First-principles data

Within r2SCAN+rVV10, a Cl atom (bonded to Cl) of intact adsorbed Cl2 on Ir(111) with a quarter monolayer of O adsorbed at fcc hollows in a (2×2) pattern (surface coverage 0.98 nm⁻²) (remark: at best metastable, as a reacted form is lower) is found to have a r(Cl-Cl) of 2.24 Å and a height z (z = 0 at the top heavy atom of the adsorbate-free surface) of 2.6 Å.